[r2SCAN+rVV10] isolated slab with 8 metal-atom layers built from bulk ferroelectric Pca21 ZrO₂ in the (110) orientation, c as the polar axis, uptake of 1 H₂O per surface in a 37 Å² cell (remark: not checked against measurements): longitudinal surface stress along the 5.08 Å edge of the surface cell (negative if compressive) = -1.51 N/m, surface stress perpendicular to the 5.08 Å cell edge (tensile positive) = 0.94 N/m, surface shear stress magnitude along the 5.08 Å cell vector = 0.01 N/m